{"formula": "orthorhombic (Pca2_1) ZrO2(001) ferroelectric capacitor with Mo(110) electrodes at zero bias", "case": "8 cation planes thick, bcc Mo strained to fit the film, abrupt single-domain model, polarization counted from cubic fluorite, with 1/2 H added for each outermost cation at its top interface, polarized toward the top interface, at the interface that the polarization points away from", "xc": "r²SCAN+rVV10", "remark": "not checked against measurements", "areal density of O(film)–Mo(electrode) contacts [per nm²]": 18.8, "minimum O(film)–Mo(electrode) interatomic distance d_min [Å]": 2.06, "average O(film)–Mo(electrode) contact distance [Å]": 2.18, "areal density of Zr(film)–Mo(electrode) contacts [per nm²]": 26.3, "minimum Zr(film)–Mo(electrode) interatomic distance d_min [Å]": 2.94, "average Zr(film)–Mo(electrode) contact distance [Å]": 3.41}